Calculated properties

Crystal & Case & Theory & Remark & net per-cycle Ir growth at 100 °C [atoms/nm²] & net per-cycle Ir growth at 200 °C [atoms/nm²] & net per-cycle Ir growth at 300 °C [atoms/nm²] & net per-cycle Ir growth at 400 °C [atoms/nm²] \\
\hline
thermal ALD of Ir on Ir(111) using Ir(CH₂CHCH₂)(CO)₃ and HCHO & doses: 10 Pa for 2 s then 100 Pa for 10 s, with 5 s purges & a mean-field microkinetic model on optB88-vdW//rev-vdW-DF2 (worse than guessing on published processes) & this model missed its lab check; the model has no sink for the precursor's carbon, so any that stays limits growth; unlimited, CVD-like growth from an endless supply of gas, with solid C favoured & 2.4 & 0.23 & 23 & 1400 \\